Simulation summary

Crystal  Symmetry  System  Theory  Adsorption energy of whole H2S in r2SCAN [eV]
La3Pd7Ge4  Immm  (1 2 3) facet  DFT (r2SCAN)  -0.73
Ca3Pd4P4  Pmmm  (1 1 2) facet  DFT (r2SCAN)  -0.66
NbWNi6  Pmm2  (0 0 1) facet  DFT (r2SCAN)  -0.97
ordered NiGe0.25Si0.75  P21/m  (0 1 2) facet  DFT (r2SCAN)  -0.41